{"formula": "uncovered, distorted (100) face of TaN in its cubic phase", "case": "surface Ta atom (bonded to 5 N and H, and to C of the adsorbate; 0.7 Å below the adsorbate-free surface's top heavy atom; one of 2 alike) beside intact adsorbed GaMe3, areal coverage of 0.65 per square nanometer", "xc": "PBEsol ΔSCF on r2SCAN+rVV10 geometries", "remark": "its lab check passed, but had no case like this; the thin slab distorts; the surface is metastable, as it has a lower form; the slab is probably too thin, so it may be 0.4 eV off", "core-level Ta 4f7/2 binding-energy shift (relative to the substrate's own line) [eV]": -0.09}